Computed values

When rutile-phase TiO2 doped substitutionally with 1 In in place of Ti and interstitially with 1 Li per 16 formula units (space group P1, lowest-energy configuration sampled, fully relaxed at zero pressure, a ≤ b in the parent rutile frame) is calculated with PBEsol on r2SCAN+rVV10 geometries (remark: not checked against measurements; the rutile cell can't hold a distortion that may lower it), the average a-axis dynamical effective charge of oxygen is -2.88 e, the avg. O Born effective charge (BEC, bb component) is -2.94 e, the mean O Born charge Z* parallel to the c axis is -3.56 e, the average a-axis dynamical effective charge of lithium is 1.08 e, the avg. Li Born effective charge (BEC, bb component) is 1.10 e and the mean Li Born charge Z* parallel to the c axis is 1.05 e.